According to HSE06 (relaxed in HSE06) + transition-state theory with r2SCAN prefactors, hydrogen interstitial (H_i) in low-density amorphous InGaZnO4, density 4.75 g/cc (168-atom sample no. 2) (remark: a learned potential made the glass; the activation energy is too high, to judge by measurements) has a log10 of the effective defect diffusivity in cm²/s at 100 °C, Fermi level at the conduction band minimum, including trapping at charge -1 of -23.3.